First-principles data

1. MnMo₅ [Cmmm, #65]: PET-OMat-S (machine-learned potential) (remark: not the ground state) formation enthalpy 0.08 eV per atom
2. Cr₂Cu₃Ge [P6₃/mmc, #194]: DFT (PBEsol) (remark: not the ground state) reflectance at 589 nm 55.77 %, refractive index at 589 nm 2.823, 589 nm extinction coefficient 3.304, refractive index at 193 nm 1.613, 193 nm extinction coefficient 2.006
3. WMo₃P₆Sb₂ [Cm, #8]: DFT (PBEsol) formation enthalpy -0.38 eV per atom
4. Ta₂W₃C₂N₃ [P3m1, #156]: r2SCAN meta-GGA computed bandgap energy 0.00 eV
5. BeZnSi2P4 [Aem2]: WC (remark: doubtful: it includes the strain energy of another functional's geometry) energy relative to the I4̄ ordering 38.94 meV atom⁻¹
6. Hf₃Cr₂C₂N₃ [R3m, #160]: MACE-MPA-0 (machine-learned potential) lowest optical phonon frequency at Γ (imaginary shown as negative) -59.54 cm^-1
7. NiPd₂CuSn₄ [C2/m, #12], ε_[001] = +1.2%, uniaxial: PET-MAD-S 1.6 (machine-learned potential) cell volume per atom 19.0 Å3/atom
8. GaNF [C2/m, #12]: optB86b-vdW m_e* 1.60 m0
9. Li3AgCl4 [R3m]: PET-MAD-S 1.6+D3(BJ) (machine-learned potential) C44 4.41 GPa, isotropic Poisson ratio (VRH) 0.397, longitudinal wave velocity of the polycrystalline aggregate 3.679 km/s, shear sound speed (polycrystalline) 1.518 km/s, θ_D from elastic constants 184.4 K
10. Ta₂Ni₂GeSi [Pmc2₁, #26]: MACE-MPA-0 (machine-learned potential) compression modulus 224 GPa
11. α-tellurium(IV) oxide [P4₁2₁2, #92], ε_biax = +3% in the (001) plane: r2SCAN meta-GGA median optical excitation energy 6.378 eV, total energy per atom referenced to zero strain 6.111 meV atom⁻¹, avg. in-plane stress (+ = tension) 2.328 GPa
12. Hf3CN2 [C2/m], C2/m order with 50% unlike pairs: r2SCAN meta-GGA formation enthalpy -1.78 eV per atom